Computed values

| crystal | case | method | remark | thermodynamic charge-state transition energy (+1/0) from the valence band top of SnO [eV] | thermodynamic charge-state transition energy (+1/-1) from the valence band top of SnO [eV] | thermodynamic charge-state transition energy (0/-1) from the valence band top of SnO [eV] |
|---|---|---|---|---|---|---|
| interstitial H near the interface of amorphous Al2O3 on SnO(001) | 5.3 Å into SnO from interface 2, bonded to 1 O in charge state +1 and to 2 Sn in charge state -1 | r2SCAN+rVV10 | one site in one model; one charge is only metastable; the same calculation in HSE06 missed its lab check | 0.42 | 0.27 | 0.12 |